vdW-DF-cx gives C14 Laves phase NbFe2 (P6_3/mmc) a local spin moment on Nb of 0.10 Bohr magnetons and a local spin moment on Fe of 1.04 Bohr magnetons.
DFT (LDA) predicts that lacunar spinel GaNb4S8 has a local spin moment on Nb of 0.00 Bohr magnetons.
DFT-PBE predicts that C15 NbCr2 has a local spin moment on Nb of 0.00 Bohr magnetons and a local spin moment on Cr of 0.00 Bohr magnetons.
r²SCAN+D3 predicts that NbCo3 (P63mc) has a local spin moment on Nb of 0.31 Bohr magnetons and a local spin moment on Co of 1.79 Bohr magnetons.
vdW-DF-cx gives Cr3Si-type triniobium aluminide a local spin moment on Nb of 0.00 Bohr magnetons.
rVV10 predicts that C14 NbMn2 has a local spin moment on Nb of 0.01 Bohr magnetons and a local spin moment on Mn of 0.82 Bohr magnetons.
vdW-DF-cx predicts that C15 NbCo2 (Fd-3m) has a local spin moment on Nb of 0.00 Bohr magnetons and a local spin moment on Co of 0.00 Bohr magnetons.
r²SCAN0 gives NbFeSb (F-43m) a local spin moment on Nb of 1.24 Bohr magnetons and a local spin moment on Fe of 2.07 Bohr magnetons.